Sc3SiSe, film, in (100) orientation,, about 15 Å thick (on the ordered crystal's own axes), with Y for the outermost Sc
functional: HSE
N(E) within ~0.2 eV of EF: 0.598 states/eV per atom

Zr4IrGa(100) slab in I422, tetragonal, 9.9 Å film
functional: r²SCAN
N(E) within ~0.2 eV of EF: 1.014 states/eV per atom